1. GaAlSb2 [I-42d]: RPBE hydrogen adsorption energy calculated with the RPBE functional 0.51 eV